Simulation summary

Task: estimate the HISS result for AgCuPt2Mn4 (C222).
Answer: density of states within about 0.2 eV of the Fermi level 0.276 states/eV per atom, spin polarisation near the Fermi level -0.47 % and largest spin moment on one atom 4.417 μB

Q: What does r²SCAN give for Zr2TiNbSi4 (Pm)?
A: The density is 5.530 g/cm³, the mean distance to the nearest neighbour is 2.542 Å, the lattice constant a is 5.179 Å, the lattice constant b is 3.729 Å, the lattice constant c is 6.774 Å and the β of the conventional cell is 91.33 °.

Task: estimate the SevenNet-l3i5+D3(BJ) (machine-learned potential) result for Al2TeS4 (C2/m) (+4.5% shear strain between [010] and [100]) (remark: doubtful: it relaxed to a cell whose proportions differ from the given one's by over 8%).
Answer: energy relative to the unstrained cell 1.217 meV/atom and shear stress 0.378 GPa

Task: estimate the HSE06 result for Hf5Sc (Cm) (at 1 GPa).
Answer: volume 22.7 Å³/atom

Task: estimate the WC result for Hg2Mg3S4Te (Imm2) (remark: doubtful: it includes the strain energy of another functional's geometry).
Answer: formation energy -0.97 eV/atom

Task: estimate the rMGGAC result for AlAsSiS (P3m1).
Answer: hole mass (harmonic mean over directions) 0.632 m_e and median energy of the optical transitions 5.699 eV

Q: What does HISS give for Ti9O17 (P-1)?
A: The calculated band gap is 0.00 eV.

Task: estimate the GW (G₀W₀@r2SCAN) result for ordered Ga0.5Al0.5As (P3m1) (on the lattice of InAlAs2).
Answer: calculated smallest direct gap 1.082 eV